First-principles data

| Crystal | Case | Theory | Remark | Result |
|---|---|---|---|---|
| non-crystalline In–Ga–Zn oxide with [In]:[Ga]:[Zn] = 1:3:6 | O atom (bonded to 2 In and 2 Zn; 3.00 Å from the defect) at an O vacancy (charge 0; the missing O was bonded to 4 Zn; nearest metals Zn at 1.6 Å, Zn at 1.7 Å, Zn at 1.8 Å, Zn at 1.9 Å and Zn at 2.7 Å) | DFT-r2SCAN | not checked against measurements; a learned potential made the glass; with the core hole its sign may differ | ΔE$_B$(O 1s, initial state) with respect to the pristine-film O average -0.06 eV; ΔE$_B$(O 1s, initial state) with respect to the same site in the defect-free cell 0.18 eV |
| amorphous oxide of In and Ga in the atomic ratio 3:1 | O atom (bonded to 4 In; to 4 In and 1 Ga without the defect; 3.04 Å from the defect) at interstitial H (charge -1; as a hydroxyl; nearest metals Ga at 2.5 Å, Ga at 2.5 Å, In at 2.5 Å, In at 2.6 Å and In at 2.7 Å) | DFT-r2SCAN | not checked against measurements; a learned potential made the glass; metals trap two of the electrons, and in HSE06 such forms are almost never as stable as charge +1; without the cell's charged background, about 0.2 eV higher per unit of positive charge; with the core hole its sign may differ | ΔE$_B$(O 1s, initial state) with respect to the pristine-film O average -0.15 eV; ΔE$_B$(O 1s, initial state) with respect to the same site in the defect-free cell -0.20 eV |
| amorphous InGaZnO$_4$ (a-InGaZnO$_4$) | O atom (bonded to 1 In, 1 Ga and 1 Zn; 3.92 Å from the defect) at interstitial H (charge -1; as H on metal; nearest metals Ga at 1.6 Å, Zn at 2.9 Å, Ga at 3.2 Å, In at 3.2 Å and Ga at 3.3 Å) | DFT-r2SCAN | not checked against measurements; a learned potential made the glass; usually not the lowest form at this charge; without the cell's charged background, about 0.2 eV higher per unit of positive charge; with the core hole its sign may differ | ΔE$_B$(O 1s, initial state) with respect to the pristine-film O average -0.48 eV; ΔE$_B$(O 1s, initial state) with respect to the same site in the defect-free cell 0.01 eV |
| non-crystalline In–Ga–Zn oxide with [In]:[Ga]:[Zn] = 1:1:4 | O atom (of a hydroxyl; neighbours Ga at 1.88 Å (which has 4 O), Zn at 2.05 Å (5 O), Zn at 2.24 Å (5 O); H at 1.010 Å; 1.01 Å from the defect) at interstitial H (charge +1; as a hydroxyl; nearest metals Zn at 2.3 Å, Ga at 2.4 Å, Ga at 2.7 Å, Zn at 2.8 Å and Zn at 3.2 Å) | DFT-r2SCAN | not checked against measurements; a learned potential made the glass; includes a lasting rearrangement of the glass; without the cell's charged background, about 0.2 eV higher per unit of positive charge; with the core hole its sign may differ | ΔE$_B$(O 1s, initial state) with respect to the pristine-film O average 0.85 eV; ΔE$_B$(O 1s, initial state) with respect to the same site in the defect-free cell 1.20 eV |
| amorphous Ga-Zn oxide (Ga:Zn = 5:1) | O atom (bonded to 3 Ga; 2.73 Å from the defect) at an O vacancy (charge 0; the missing O was bonded to 3 Ga; nearest metals Ga at 1.6 Å, Ga at 1.6 Å, Ga at 2.3 Å, Ga at 3.3 Å and Ga at 3.7 Å) | DFT-r2SCAN | not checked against measurements; a learned potential made the glass; with the core hole its sign may differ | ΔE$_B$(O 1s, initial state) with respect to the pristine-film O average -0.17 eV; ΔE$_B$(O 1s, initial state) with respect to the same site in the defect-free cell -0.07 eV |
| amorphous In-Ga-Zn oxide (In:Ga:Zn = 1:3:2) | O atom (neighbours Zn at 1.93 Å (which has 4 O), Zn at 1.98 Å (4 O), Zn at 1.99 Å (4 O), Zn at 2.00 Å (4 O)), defect-free, quenched sample 7 | DFT-r2SCAN | not checked against measurements; a learned potential made the glass | ΔE$_B$(O 1s, initial state) with respect to the pristine-film O average -0.27 eV |
| non-crystalline In–Ga–Zn oxide with [In]:[Ga]:[Zn] = 5:1:3 | O atom (bonded to 3 In and 1 Zn; 3.26 Å from the defect) at an O vacancy holding two H (charge +2; as one H on metal and a hydroxyl; the missing O was bonded to 3 In and 1 Zn; nearest metals In at 2.1 Å, In at 2.1 Å, In at 2.6 Å, Zn at 2.7 Å and In at 3.6 Å) | DFT-r2SCAN | not checked against measurements; a learned potential made the glass; includes a lasting rearrangement of the glass; without the cell's charged background, about 0.2 eV higher per unit of positive charge; with the core hole its sign may differ | ΔE$_B$(O 1s, initial state) with respect to the pristine-film O average 0.30 eV; ΔE$_B$(O 1s, initial state) with respect to the same site in the defect-free cell 0.05 eV |
| amorphous Ga$_2$O$_3$ (a-Ga$_2$O$_3$) | O atom (of a hydroxyl; neighbours Ga at 1.89 Å (which has 4 O), Ga at 1.95 Å (5 O); H at 0.974 Å; 0.97 Å from the defect) at interstitial H (charge -1; as a hydroxyl; nearest metals Ga at 2.5 Å, Ga at 2.5 Å, Ga at 2.6 Å, Ga at 2.7 Å and Ga at 2.7 Å) | DFT-r2SCAN | not checked against measurements; a learned potential made the glass; metals trap two of the electrons, and in HSE06 such forms are almost never as stable as charge +1; includes a lasting rearrangement of the glass; without the cell's charged background, about 0.2 eV higher per unit of positive charge; with the core hole its sign may differ | ΔE$_B$(O 1s, initial state) with respect to the pristine-film O average 1.30 eV; ΔE$_B$(O 1s, initial state) with respect to the same site in the defect-free cell 1.02 eV |
| amorphous oxide of In and Zn in the atomic ratio 1:5 | O atom (bonded to 1 In and 3 Zn; 2.71 Å from the defect) at interstitial H (charge -1; as H on metal; nearest metals Zn at 1.7 Å, Zn at 1.9 Å, In at 2.5 Å, Zn at 2.6 Å and Zn at 2.7 Å) | DFT-r2SCAN | not checked against measurements; a learned potential made the glass; usually not the lowest form at this charge; without the cell's charged background, about 0.2 eV higher per unit of positive charge; with the core hole its sign may differ | ΔE$_B$(O 1s, initial state) with respect to the pristine-film O average 0.15 eV; ΔE$_B$(O 1s, initial state) with respect to the same site in the defect-free cell 0.01 eV |
| non-crystalline In–Ga–Zn oxide with [In]:[Ga]:[Zn] = 3:1:2 | O atom (bonded to 1 In and 3 Zn; to 1 In and 2 Zn without the defect; 3.33 Å from the defect) at interstitial H (charge -1; as a hydroxyl; nearest metals Zn at 2.5 Å, Ga at 2.6 Å, Zn at 2.6 Å, Zn at 2.6 Å and In at 2.7 Å) | DFT-r2SCAN | not checked against measurements; a learned potential made the glass; it may ionize in a larger cell; metals trap two of the electrons, and in HSE06 such forms are almost never as stable as charge +1; includes a lasting rearrangement of the glass; without the cell's charged background, about 0.2 eV higher per unit of positive charge; with the core hole its sign may differ | ΔE$_B$(O 1s, initial state) with respect to the pristine-film O average 0.21 eV; ΔE$_B$(O 1s, initial state) with respect to the same site in the defect-free cell 0.55 eV |
| non-crystalline In–Ga–Zn oxide with [In]:[Ga]:[Zn] = 4:1:1 | O atom (bonded to 3 In and 1 Ga; 2.45 Å from the defect) at interstitial H (charge +1; as a hydroxyl; nearest metals In at 2.6 Å, Zn at 2.6 Å, In at 2.7 Å, In at 2.8 Å and Ga at 3.2 Å) | DFT-r2SCAN | not checked against measurements; a learned potential made the glass; without the cell's charged background, about 0.2 eV higher per unit of positive charge; with the core hole its sign may differ | ΔE$_B$(O 1s, initial state) with respect to the pristine-film O average 0.61 eV; ΔE$_B$(O 1s, initial state) with respect to the same site in the defect-free cell 0.01 eV |
| amorphous In-Ga-Zn oxide (In:Ga:Zn = 2:2:1) | O atom (bonded to 2 In and 1 Ga; 2.72 Å from the defect) at interstitial H (charge -1; as H on metal; nearest metals In at 1.9 Å, In at 2.0 Å, Ga at 2.8 Å, Ga at 3.0 Å and In at 3.3 Å) | DFT-r2SCAN | not checked against measurements; a learned potential made the glass; usually not the lowest form at this charge; without the cell's charged background, about 0.2 eV higher per unit of positive charge; with the core hole its sign may differ | ΔE$_B$(O 1s, initial state) with respect to the pristine-film O average -0.14 eV; ΔE$_B$(O 1s, initial state) with respect to the same site in the defect-free cell -0.06 eV |
| amorphous Ga-Zn oxide (Ga:Zn = 1:1) | O atom (bonded to 2 Ga and 1 Zn; 2.57 Å from the defect) at interstitial H (charge -1; as a hydroxyl; nearest metals Ga at 2.4 Å, Ga at 2.5 Å, Zn at 2.5 Å, Ga at 2.7 Å and Ga at 2.9 Å) | DFT-r2SCAN | not checked against measurements; a learned potential made the glass; metals trap two of the electrons, and in HSE06 such forms are almost never as stable as charge +1; includes a lasting rearrangement of the glass; without the cell's charged background, about 0.2 eV higher per unit of positive charge; with the core hole its sign may differ | ΔE$_B$(O 1s, initial state) with respect to the pristine-film O average -0.24 eV; ΔE$_B$(O 1s, initial state) with respect to the same site in the defect-free cell -0.18 eV |
| non-crystalline In–Ga–Zn oxide with [In]:[Ga]:[Zn] = 1:1:2 | O atom (bonded to 2 In and 2 Zn; 3.97 Å from the defect) at interstitial H (charge +1; as a hydroxyl; nearest metals Zn at 2.2 Å, Zn at 2.5 Å, In at 2.6 Å, In at 2.8 Å and In at 2.8 Å) | DFT-r2SCAN | not checked against measurements; a learned potential made the glass; without the cell's charged background, about 0.2 eV higher per unit of positive charge; with the core hole its sign may differ | ΔE$_B$(O 1s, initial state) with respect to the pristine-film O average 0.31 eV; ΔE$_B$(O 1s, initial state) with respect to the same site in the defect-free cell 0.12 eV |
| amorphous oxide of In and Ga in the atomic ratio 1:1 | O atom (bonded to 1 In and 2 Ga; 1.79 Å from the defect) at interstitial H (charge +1; as a hydroxyl; nearest metals Ga at 2.4 Å, In at 2.7 Å, In at 2.8 Å, Ga at 3.1 Å and Ga at 3.3 Å) | DFT-r2SCAN | not checked against measurements; a learned potential made the glass; without the cell's charged background, about 0.2 eV higher per unit of positive charge; with the core hole its sign may differ | ΔE$_B$(O 1s, initial state) with respect to the pristine-film O average 0.00 eV; ΔE$_B$(O 1s, initial state) with respect to the same site in the defect-free cell 0.36 eV |
| amorphous In-Ga-Zn oxide (In:Ga:Zn = 2:1:3) | O atom (bonded to 3 In and 1 Zn; 2.86 Å from the defect) at an O vacancy holding two H (charge +2; as one H on metal and a hydroxyl; the missing O was bonded to 1 In and 2 Zn; nearest metals Zn at 1.9 Å, In at 2.2 Å, Zn at 2.4 Å, In at 3.1 Å and Zn at 3.6 Å) | DFT-r2SCAN | not checked against measurements; a learned potential made the glass; without the cell's charged background, about 0.2 eV higher per unit of positive charge; with the core hole its sign may differ | ΔE$_B$(O 1s, initial state) with respect to the pristine-film O average 0.34 eV; ΔE$_B$(O 1s, initial state) with respect to the same site in the defect-free cell 0.10 eV |
| non-crystalline In–Ga–Zn oxide with [In]:[Ga]:[Zn] = 2:1:2 | O atom (bonded to 2 In, 1 Ga and 1 Zn; 3.44 Å from the defect) at an O vacancy holding two H (charge 0; as two H on metals; the missing O was bonded to 2 In and 2 Zn; nearest metals In at 2.2 Å, In at 2.2 Å, Zn at 2.6 Å, Zn at 3.1 Å and In at 3.7 Å) | DFT-r2SCAN | not checked against measurements; a learned potential made the glass; with the core hole its sign may differ | ΔE$_B$(O 1s, initial state) with respect to the pristine-film O average 0.60 eV; ΔE$_B$(O 1s, initial state) with respect to the same site in the defect-free cell 0.24 eV |
| non-crystalline In–Ga–Zn oxide with [In]:[Ga]:[Zn] = 3:1:1 | O atom (bonded to 1 In, 1 Ga and 2 Zn; 3.17 Å from the defect) at an O vacancy (charge +2; the missing O was bonded to 2 In and 2 Zn; nearest metals In at 2.0 Å, Zn at 2.3 Å, Zn at 2.3 Å, In at 3.0 Å and Zn at 3.4 Å) | DFT-r2SCAN | not checked against measurements; a learned potential made the glass; includes a lasting rearrangement of the glass; without the cell's charged background, about 0.2 eV higher per unit of positive charge; with the core hole its sign may differ | ΔE$_B$(O 1s, initial state) with respect to the pristine-film O average 1.16 eV; ΔE$_B$(O 1s, initial state) with respect to the same site in the defect-free cell 0.33 eV |
| amorphous oxide of Ga and Zn in the atomic ratio 1:5 | O atom (bonded to 3 Zn; 3.13 Å from the defect) at interstitial H (charge -1; as H on metal; nearest metals Ga at 1.6 Å, Zn at 2.0 Å, Zn at 2.8 Å, Zn at 2.9 Å and Zn at 3.1 Å) | DFT-r2SCAN | not checked against measurements; a learned potential made the glass; usually not the lowest form at this charge; includes a lasting rearrangement of the glass; without the cell's charged background, about 0.2 eV higher per unit of positive charge; with the core hole its sign may differ | ΔE$_B$(O 1s, initial state) with respect to the pristine-film O average -0.51 eV; ΔE$_B$(O 1s, initial state) with respect to the same site in the defect-free cell 0.00 eV |
| non-crystalline In–Ga–Zn oxide with [In]:[Ga]:[Zn] = 4:2:3 | O atom (bonded to 2 In, 1 Ga and 1 Zn; 3.74 Å from the defect) at interstitial H (charge +1; as a hydroxyl; nearest metals Ga at 2.4 Å, Zn at 2.5 Å, In at 2.5 Å, Zn at 2.7 Å and In at 2.7 Å) | DFT-r2SCAN | not checked against measurements; a learned potential made the glass; without the cell's charged background, about 0.2 eV higher per unit of positive charge; with the core hole its sign may differ | ΔE$_B$(O 1s, initial state) with respect to the pristine-film O average 0.28 eV; ΔE$_B$(O 1s, initial state) with respect to the same site in the defect-free cell -0.01 eV |
| amorphous oxide of In and Ga in the atomic ratio 1:2 | O atom (bonded to 1 In and 2 Ga; 2.91 Å from the defect) at an O vacancy holding one H (charge +1; as H on metal; the missing O was bonded to 4 Ga; nearest metals Ga at 1.8 Å, Ga at 2.0 Å, Ga at 2.2 Å, Ga at 2.2 Å and Ga at 3.3 Å) | DFT-r2SCAN | not checked against measurements; a learned potential made the glass; without the cell's charged background, about 0.2 eV higher per unit of positive charge; with the core hole its sign may differ | ΔE$_B$(O 1s, initial state) with respect to the pristine-film O average -0.34 eV; ΔE$_B$(O 1s, initial state) with respect to the same site in the defect-free cell -0.17 eV |
| amorphous oxide of In and Zn in the atomic ratio 1:3 | O atom (bonded to 3 In and 1 Zn; 3.42 Å from the defect) at an O vacancy holding one H (charge +1; as H on metal; the missing O was bonded to 2 In and 2 Zn; nearest metals Zn at 1.8 Å, In at 2.2 Å, In at 2.4 Å, Zn at 2.6 Å and Zn at 3.0 Å) | DFT-r2SCAN | not checked against measurements; a learned potential made the glass; without the cell's charged background, about 0.2 eV higher per unit of positive charge; with the core hole its sign may differ | ΔE$_B$(O 1s, initial state) with respect to the pristine-film O average 0.44 eV; ΔE$_B$(O 1s, initial state) with respect to the same site in the defect-free cell 0.26 eV |
| amorphous oxide of In and Zn in the atomic ratio 2:1 | O atom (bonded to 2 In and 2 Zn; 2.51 Å from the defect) at an O vacancy holding one H (charge +1; as H on metal; the missing O was bonded to 3 In and 1 Zn; nearest metals Zn at 1.8 Å, In at 2.1 Å, In at 2.3 Å, In at 2.6 Å and In at 3.4 Å) | DFT-r2SCAN | not checked against measurements; a learned potential made the glass; without the cell's charged background, about 0.2 eV higher per unit of positive charge; with the core hole its sign may differ | ΔE$_B$(O 1s, initial state) with respect to the pristine-film O average 0.18 eV; ΔE$_B$(O 1s, initial state) with respect to the same site in the defect-free cell 0.37 eV |
| amorphous In2O3 | O atom (neighbours In at 1.99 Å (which has 5 O), In at 2.06 Å (6 O), In at 2.11 Å (6 O)), defect-free, quenched sample 3 | DFT-r2SCAN | not checked against measurements; a learned potential made the glass | ΔE$_B$(O 1s, initial state) with respect to the pristine-film O average -0.57 eV |
| non-crystalline In–Ga–Zn oxide with [In]:[Ga]:[Zn] = 2:1:1 | O atom (bonded to 2 Ga and 2 Zn; 2.93 Å from the defect) at interstitial H (charge +1; as a hydroxyl; nearest metals Zn at 2.3 Å, Zn at 2.3 Å, In at 2.6 Å, Ga at 2.8 Å and In at 3.0 Å) | DFT-r2SCAN | not checked against measurements; a learned potential made the glass; without the cell's charged background, about 0.2 eV higher per unit of positive charge; with the core hole its sign may differ | ΔE$_B$(O 1s, initial state) with respect to the pristine-film O average 0.50 eV; ΔE$_B$(O 1s, initial state) with respect to the same site in the defect-free cell 0.09 eV |
| amorphous In-Ga-Zn oxide (In:Ga:Zn = 10:1:1) | O atom (bonded to 4 In; 3.35 Å from the defect) at an O vacancy holding one H (charge +1; as H on metal; the missing O was bonded to 3 In; nearest metals In at 2.1 Å, In at 2.2 Å, In at 2.3 Å, In at 3.5 Å and In at 3.8 Å) | DFT-r2SCAN | not checked against measurements; a learned potential made the glass; without the cell's charged background, about 0.2 eV higher per unit of positive charge; with the core hole its sign may differ | ΔE$_B$(O 1s, initial state) with respect to the pristine-film O average -0.07 eV; ΔE$_B$(O 1s, initial state) with respect to the same site in the defect-free cell 0.22 eV |